First-principles data

[rev-vdW-DF2] In5Rh2 in C2/m, No. 12: density = 9.00 g/cm³, energy above competing phases = 42 meV/atom, states at Fermi level = 0.35 per eV per atom
[r2SCAN] Cu2Ti3 in I4/mmm, No. 139: density = 6.10 g/cm³, energy above competing phases = 56 meV/atom, cohesive energy = 4.44 eV/atom, states at Fermi level = 1.11 per eV per atom